Q: What does r2SCAN meta-GGA give for Ni9Al6Si10 (Imm2) (anion: Si)?
A: The energy change on hydrolysis to give SiH4 is -2.14 eV per H₂O.

Task: estimate the r2SCAN meta-GGA result for Ir2BeSi (Fm-3m) (anion: Si).
Answer: energy change on hydrolysis to give SiH4 -1.49 eV per H₂O